Simulation summary

r²SCAN gives the (010) surface of Y6RhZn5 in Cmmm (7.4 Å film) a DOS within ~0.2 eV of E_F of 0.813 states/eV per atom.
BEEF-vdW predicts that a (010)-oriented film of bismuth antimonide Bi₅Sb₇ (film thickness ca. 13 Å, Miller–Bravais indices {11-20} in the hexagonal parent, Sn substitution at the outermost Sb positions) has a DOS within ~0.2 eV of E_F of 0.425 states/eV per atom.
r²SCAN predicts that a (100)-oriented surface of tetragonal BaCuGa₃ intermetallic in I4mm (8.8 Å thick film) (remark: doubtful) has a DOS within ~0.2 eV of E_F of 0.569 states/eV per atom.
r²SCAN gives a (10-10) film of BaGa5 (about 8 Å thick) (remark: doubtful) a DOS within ~0.2 eV of E_F of 0.271 states/eV per atom.
HSE06 predicts that a (101)-oriented surface of tetragonal Y₅Pd₄In intermetallic in P4/mmm (6.9 Å thick film) has a DOS within ~0.2 eV of E_F of 0.522 states/eV per atom.
BLYP gives the (110) surface of WFe2Al in P4/mmm (8.1 Å film) a DOS within ~0.2 eV of E_F of 0.686 states/eV per atom.
r²SCAN predicts that the (0001) surface of Au2AgZn4 in R-3m (13.8 Å film) has a DOS within ~0.2 eV of E_F of 0.271 states/eV per atom.
r2SCAN+SOC gives CaBe2Ge2-type SrPd₂Sb₂(100) (9.3 Å thick film) a DOS within ~0.2 eV of E_F of 0.443 states/eV per atom.